Computed values

compound	case	theory	remark	shortest Si(adsorbate)–Ru(surface) bond length [Å]	d_max(Si–Ru_surf) [Å]	height above the topmost non-hydrogen atom of the adsorbate-free surface [Å]
bare Ru(0001)	Si atom (bonded to 3 Ru of the surface) of intact adsorbed SiH3, coverage 0.99 per nm²	r²SCAN+rVV10	at best metastable, as a reacted form is lower	2.41	2.42	1.8